Computed values

PET-OMAD-S (machine-learned potential) gives CaCl₂ [#225] (remark: without LO-TO splitting) an ω_max(Γ) of 192 cm-1.
HSE06 predicts that LaVO₄ [#88] (at the lattice parameters of LaTaO₄) has a theoretical direct band gap of 4.717 eV.
HSE12s predicts that TaNbV₃ [#8] (at 3 gigapascals) has an average volume per atom of 14.9 Å³/atom.
r²SCAN gives AuInSn [#46] a lowest zone-center optical phonon frequency (negative if imaginary) of 13.70 cm-1.